Computed values

## wurtzite GaP in P63mc, (11-20) surface, 7.7 Å film
LDA results
E_vac − E_VBM: 5.7 eV
experimental value: GaP (F-43m): ionisation energy = 6.05 eV

## (010)-oriented AuCuIn₂O₄ surface in C2/m, 5.0 Å slab
PBE+D3(BJ) results
remark: doubtful: it includes the strain energy of another functional's geometry
γ_surf: 1.1 J m-2

## ZnSnN2 in P-6m2, neutral H interstitial, 32-atom cell, from the pure elements
MACE-MPA-0 (machine-learned potential) results
formation energy: -0.1 eV

## (110)-oriented Pb₂SSe surface in P4/mmm, 11.9 Å slab
r2SCAN+rVV10 results
E_vac − E_VBM: 4.4 eV